Crystal & Space group & System & Method & Remark & Result \\
\hline
H/Ge(111) at a coverage of one H on every top-layer Ge atom & - & etch step (*Ge)GeH2F + HF(g) + H2O(g) → *GeH + GeH2F2(g) + H2O(g) (HF breaking the last Ge-Ge back bond, with H2O as the proton's relay), supercell cross-section 1.25 nm² & r²SCAN+rVV10 & not checked against measurements & co-adsorption energy of both molecules before reaction (negative if bound) -1.01 eV; reaction energy (from the separated reactants to the separated products) -0.04 eV; reaction energy (from the separated reactants to the adsorbed products, before desorption) -0.54 eV; desorption energy of both gaseous products 0.50 eV \\
the gas-phase ligand exchange AlF3 + BBr3 → AlBrF2 + BBr2F & - & - & r²SCAN-D4//ωB97X-D3(BJ) & not checked against measurements & reaction enthalpy at 298 K -46.3 kJ/mol \\
polar orthorhombic (Pca21) HfO$_2$ with Y on 3.12% of the cation sites and H on 1.56% of the anion sites & - & zero external stress, one Hf$_{31}$YO$_{63}$H SQS supercell, one domain, index 1 for the long axis and 3 for the polar axis, pointing along P relative to fluorite & r2SCAN & not checked against measurements & piezoelectric constant d33 -1.6 pm/V; piezoelectric constant d31 -3.5 pm/V; piezoelectric constant d32 -1.7 pm/V; piezoelectric constant d15 -3.0 pm/V; piezoelectric constant d24 6.4 pm/V; piezoelectric constant d33,f of a clamped film (along c) -3.08 pm/V \\
nickel monoaluminide & Pm-3m, No. 221 & Ga randomly substituted for Al, 25.0 defects per 100 lattice sites, i.e. 50% of the Al sublattice & PBEsol & - & density 7.54 g/cm³; volume change from the perfect crystal with as many sites (uncertain by 0.5 points or more) 1.1 % \\
single Au adatom on bare CoSi2(111), ending in a Si-Co-Si trilayer & - & - & rev-vdW-DF2 & the same calculation in r2SCAN+rVV10 missed its lab check on metal adatoms & adsorption energy from the free atom (negative if bound) -3.611 eV \\
gas-phase dissociation CoCp(chd)⁺ → CoCp + chd⁺ & - & chd: 1,3-cyclohexadiene & ωB97M-V//ωB97X-D3(BJ) & not checked against measurements; the double hybrid and the other functionals disagree & dissociation energy at 0 K 3.90 eV \\
decomposition of adsorbed CHCHCH to adsorbed C$_2$H$_2$ and adsorbed CH on the Co(0001) surface & - & - & harmonic transition-state theory on r²SCAN+rVV10//rev-vdW-DF2 & the same calculation in rev-vdW-DF2 missed its lab check on barriers; the saddle has no imaginary mode on a rigid slab; DFT didn't follow the whole path & log10 of the forward rate constant in s⁻¹ (200 °C) 3.7; log10 of the forward rate constant in s⁻¹ (300 °C) 5.4; log10 of the forward rate constant in s⁻¹ (400 °C) 6.5; log10 of the backward rate constant in s⁻¹ (300 °C, per site at unit coverages) 4.2 \\
Ti diffusion along the Σ5 (001) twist grain boundary in bcc Mo & - & - & RPBE & the same calculation in r2SCAN missed its lab check & migration barrier of the pair of substitutional Ti and a vacancy on Mo sites (along [310]) 1.27 eV; migration barrier of the pair of substitutional Ti and a vacancy on Mo sites (along [-130]) 1.27 eV; migration barrier of the Ti interstitial or interstitialcy (along [310]) 1.26 eV; migration barrier of the Ti interstitial or interstitialcy (along [-130]) 1.26 eV \\
third transition state in the aqueous cleavage of the Si-O bond of SiF3-OGa(OH)2(H2O) (a cluster model of a silicate of Ga) by HF with H3O⁺ & - & 3 further explicit waters, etchant at 1 mol/L, its parts already together, associative path; at this point: Si-O forms and H transfer & B3LYP-D4/C-PCM & - & Si-O distance (bond to the leaving group) 1.729 Å; magnitude of the imaginary frequency 87 cm-1; Si-O distance (forming bond) 2.968 Å; angle between the forming bond and the bond to the leaving group 71 degrees \\
the reaction NbF5* → NbF4* + F* on Si-terminated NbSi2(10-12) precovered with 6.5 CH3 per nm² & - & 1.53 nm² cell & harmonic transition-state theory on r²SCAN+rVV10//rev-vdW-DF2 & the same calculation in rev-vdW-DF2 missed its lab check on clean surfaces' barriers; the surface itself rearranges; an adsorbed state may be short-lived; the layer rearranges into a higher form than its reference, and a lower one may exist; may include a further rebuilding of the surface; only an estimate, as no saddle converged; may be too fast, as any rise to the separated fragments isn't counted & log10 of the forward rate constant in s⁻¹ (200 °C) -0.3; log10 of the forward rate constant in s⁻¹ (300 °C) 1.4; log10 of the forward rate constant in s⁻¹ (400 °C) 2.6 \\
TiSi(210) slab with one Mo atom substituted at the Ti site 0.4 Å below its Si/Ti-terminated surface & - & b < c < a setting & BEEF-vdW on rescaled rev-vdW-DF2 geometries & the same calculation in rev-vdW-DF2 missed its lab check on pure metals & substitution energy (Mo taken from solid Mo, Ti returned to solid Ti) 0.68 eV; segregation energy (from the like site 5.1 Å deep, negative if this site is favored) -0.17 eV \\
wurtzite CdSe (P6₃mc) with an I-for-Se substitution of 6.25%, 1.1×10²¹ per cm³ & - & regular array of uncharged dopant atoms, r2SCAN+rVV10-optimized cell of the undoped host, spin-orbit effects omitted & HSE06 on r²SCAN geometries & not checked against measurements & dopant scattering potential for electrons (rms matrix element times cell volume, between states 0.45 Å⁻¹ apart and 0.98 eV from the band edge) 16 eV Å³ \\
gaseous LaH(NMe2)2 & - & name: bis(dimethylamido)hydridolanthanum & ωB97X-D3(BJ) & - & zero-point energy 4.521 eV \\
pristine AlN (10-10) facet & - & surface Al atom (bonded to 3 N, and to F of the adsorbate; 0.1 Å below the adsorbate-free surface's top heavy atom) beside intact adsorbed hexafluorobutadiene, surface concentration Γ = 1.08 nm⁻² & PBEsol ΔSCF on r²SCAN+rVV10 geometries & its lab check passed, but had no case like this; at best metastable, as a reacted form is lower & core-level Al 2p3/2 binding-energy shift (relative to the substrate's own line) 0.72 eV \\
monoclinic HfO2 & P21/c & Sn on Hf's site next to Ta on Hf's site, charge -1 & r2SCAN & such values missed their lab check & initial-state O 1s binding-energy shift from the perfect crystal (one atom 5.5 Å from the defect's centre) -0.38 eV \\
a-Ga-Zn-O (cation ratio Ga:Zn = 1:5) & - & O vacancy holding one H (charge 0; as H on metal; the missing O was bonded to 4 Zn; nearest metals Zn at 1.9 Å, Zn at 2.0 Å, Zn at 2.1 Å, Zn at 2.4 Å and Zn at 3.6 Å) & r2SCAN & not checked against measurements; a learned potential made the glass; this form is never the stable one in HSE06 & standard deviation of the whole ESR pattern from In, Ga and H hyperfine splittings 1.6 mT; standard deviation of the whole ESR pattern from In, Ga and H hyperfine splittings (without the nucleus that adds most) 0.5 mT; participation ratio of the spin (as a share of a cell of about 150 atoms) 0.051 \\
diamond cubic silicon & - & Li–Au defect pair (Li$_{i}$–Au$_{Si}$), overall spin moment 1 μB when the defect charge is -1, 0 μB when it is -2 & DD-r²SCAN & such values missed their lab check & relaxation energy (charge -1, from the geometry of charge -2) 0.10 eV; Huang Rhys factor (charge -1, from the geometry of charge -2) 5.5; effective phonon energy (charge -1, along the -1/-2 configuration coordinate) 18 meV; relaxation energy (charge -2, from the geometry of charge -1) 0.10 eV; Huang Rhys factor (charge -2, from the geometry of charge -1) 5.6; effective phonon energy (charge -2, along the -1/-2 configuration coordinate) 18 meV \\
h-boron nitride & P6$_3$/mmc, No. 194 & vacancy–Be defect pair (VB–BeB), at the measured lattice, charge -1, spin 1/2, about C1 symmetry, nucleus: Be with 3 N at 1.58 to 1.75 Å, part of the defect, 2.77 Å from the atom with the most spin & DD-PBE0 on HSE06 geometries & - & isotropic ⁹Be hyperfine coupling a 0.10 MHz; axial ⁹Be hyperfine coupling b (A∥ = a + 2b) -0.46 MHz; quadrupole coupling eQVzz/h of ⁹Be 1.98 MHz; net spin on the atom (in its Voronoi cell) 0.000 electrons \\
θ-alumina & C2/m, No. 12 & Mg–F defect pair (MgAl–FO), ground-state configuration in each charge state & r2SCAN & not checked against measurements & lowest principal value of the elastic dipole (positive if it expands the crystal) (charge -2, Fermi level at the valence band top) 8.0 eV; middle principal value of the elastic dipole (positive if it expands the crystal) (charge -2, Fermi level at the valence band top) 13.7 eV; highest principal value of the elastic dipole (positive if it expands the crystal) (charge -2, Fermi level at the valence band top) 19.1 eV \\
hydroxylated hexagonal La$_2$O$_3$(0001) with a surface OH concentration of 10.0 × 10¹⁴ cm⁻² & - & reaction OH* + NH3 → NH2* + H2O (surface group's replacement), periodic surface cell, 1.20 nm² & rev-vdW-DF2//r²SCAN+rVV10 & not checked against measurements; a higher saddle may lie on the way; a lower path may exist; the product isn't quite the equation's; the saddle covers only a later part of the step; the saddle covers only part of the step & reverse barrier (from the adsorbed products) 0.01 eV \\
gas-phase conversion of Sn(CH$_3$)(NH$_2$)$_3$ to Sn(NH$_2$)$_4$ via protonolysis by NH$_3$ with release of CH$_4$ & - & - & PW6B95-D3(BJ)//ωB97X-D3(BJ) & - & reaction enthalpy at 298 K -24.4 kJ/mol \\
gaseous SiCl3OC(CH3)(O) & - & - & ωB97X-D3(BJ) & - & dipole moment 2.56 D \\
monoclinic zirconia & P2$_1$/c, No. 14 & Ga–Cl defect pair (GaZr–ClO), charge -1, spin 1/2, on the O site with 3 Zr at a mean 2.09 Å, about C1 symmetry, nucleus: Zr with 6 O at 2.12 to 2.29 Å and 1 Cl at 2.51 Å, with the most spin & HSE06 & hardly checked against measurements for such a metal; this charge is never the stable one; much of the isotropic part may be the PAW potential's error; the isotropic part is numerically unsure by about 3 MHz; the orbital term is left out, and may be large; the isotropic part lacks core polarization & principal ⁹¹Zr hyperfine value (smallest in size) 36.9 MHz; principal ⁹¹Zr hyperfine value (middle in size) 62.8 MHz; principal ⁹¹Zr hyperfine value (largest in size) 78.2 MHz \\
CF$_3$CHO(ads) → CF$_3$CO(ads) + H(ads) on Ir(111) at a N precoverage of 3.9 nm⁻² & - & cell cross-section 1.03 nm^2 & rev-vdW-DF2 & this method missed its lab check on clean surfaces' barriers; any barrier to entering the layer is left out & energy of the transition state relative to the gas-phase reactant -0.63 eV \\
cadmoselite (cadmium selenide) & - & Mn interstitial (Mn$_{i}$), Δμ$_i$ = 0 for all elements, relative to the elemental phases & r²SCAN+rVV10 with HSE06 band edges & a lower state may be missing; not checked against measurements & formation energy with Fermi level in mid gap -0.01 eV; most stable charge with Fermi level in mid gap 2 e \\
α-cristobalite SiO2(101) with 4.9 single silanols per nm² & - & reaction O-W(NtBu)2(NMe2)* + H2S → O-W(NtBu)2(SH)* + HNMe2 (co-reactant's ligand exchange; following O-H* + W(NtBu)2(NMe2)2 → O-W(NtBu)2(NMe2)* + HNMe2; the grafted W is bonded to one O of the surface), 1.63 nm² cell & rev-vdW-DF2//r²SCAN+rVV10 & not checked against measurements & adsorption energy before reaction (negative if bound) -0.49 eV; reaction energy (from the separated reactants to the separated products) -0.02 eV; reaction energy (from the separated reactants to the adsorbed products, before desorption) -0.73 eV; desorption energy of the gaseous product 0.71 eV \\
solid C16H41N3Si3 (SMILES CC(C)N=C(N(C(C)C)[Si](C)(C)C)N([Si](C)(C)C)[Si](C)(C)C) & - & P-1 phase, molecular solid, 2 formula units in each primitive cell & r²SCAN+rVV10//rev-vdW-DF2 & the same calculation in rev-vdW-DF2 missed its lab check on differences between like compounds; melting and decomposition are ignored & log10 of the vapor pressure in Pa (25 °C) -3.1; log10 of the vapor pressure in Pa (100 °C) 0.8; log10 of the vapor pressure in Pa (150 °C) 2.6; log10 of the vapor pressure in Pa (200 °C) 4.1; sublimation temperature at a vapor pressure of 1 Torr 408 K \\
bare Cu(111) & - & surface Cu atom (bonded to 9 Cu, and to 2 C of the adsorbate; 0.1 Å above the adsorbate-free surface's top heavy atom; one of 2 alike) beside reacted LaCp3 (split into C10H10La (on Cu) and C5H5 (on Cu)), coverage 1.14 per nm² & r²SCAN+rVV10 & other products may be lower & shortest bond length Cu-Cu 2.50 Å; longest bond length Cu-Cu 2.62 Å; shortest bond length Cu-C (to the adsorbate) 2.30 Å; longest bond length Cu-C (to the adsorbate) 2.38 Å \\
surface reaction SiH$_3$SiH$_2$* → SiH$_3$* + SiH$_2$* on the Si termination of HfSi(210) indexed with b < c < a & - & - & RPBE//rev-vdW-DF2 & not checked against measurements; an adsorbate has partly split & reaction energy (each species adsorbed separately) 0.24 eV \\
2H-WSe$_2$:Br (P63/mmc, [Br] = 3.2×10²⁰ cm⁻³, 1% of Se sites) & - & bulk layered compound, periodic impurities in the neutral charge state, lattice vectors from r2SCAN+rVV10 before doping, SOC off & LAK on r²SCAN+rVV10 geometries & the same calculation in HSE06 missed its lab check & optical effective mass of the electrons 0.647 m_e; unscreened plasma energy 0.829 eV \\
vanadium aluminum carbide & P6$_3$/mmc, No. 194 & N bound to the V vacancy, N coordinated by 3 Al and 2 V, vacancy formation energy included, N referenced to N$_2$ gas and removed V to elemental V & PBEsol on rescaled r²SCAN geometries & not checked against measurements & solution energy (without zero-point energy) 3.01 eV; solution energy (with zero-point energy from r2SCAN) 3.05 eV \\
free-standing Hf$_{0.5}$Zr$_{0.5}$O$_2$ slab (parent phase: polar orthorhombic Pca21, orientation: (100), cation layers: 6) & - & polar axis along c, alternating Hf and Zr planes, 1 NH$_3$ adsorbed per 26 Å² surface cell on each side & one-shot HSE06 on r²SCAN+rVV10 orbitals and geometries & not checked against measurements; the bare film is only metastable & energy change from the bare film (per NH3 taken up, negative if favorable) -0.961 eV \\